According to transition-state theory on rev-vdW-DF2//r2SCAN+rVV10, the reaction [C2H2O2]H* + RuO4 → [C2H2O2]ORuO2(OH)* at a full inhibitor layer of acetic acid (bound by AcOH + OH* → C2H3O2* + H2O; 3.4 per nm²) on amorphous SiO2 film surface with an areal OH density of 4.1/nm² (supercell area 1.45 nm², p_gas = 10 Pa) (remark: not checked against measurements; one patch of a glass that a learned potential made; the slab has a lower form; with estimated vibrations) has a log10 of net reaction events per site per second at 150 °C, disregarding competing reactions of -10.8, a log10 of net reaction events per site per second at 250 °C, disregarding competing reactions of -8.8 and a log10 of net reaction events per site per second at 350 °C, disregarding competing reactions of -7.4.
According to DD-r2SCAN, a vacancy of O next to a vacancy of O in InGaZnO4 (space group P2/m) (with its cations ordered, on the O site with 1 Ga + 3 In neighbours at a mean 2.15 Å and the O site with 1 Ga + 3 In neighbours at a mean 2.15 Å, net spin 1 μB at charge +3 and 0 μB at charge +2) (remark: one charge is never the lowest (negative U)) has an ε(3+/2+) − E_v of 2.05 eV and an E_c − ε(3+/2+) of 2.03 eV.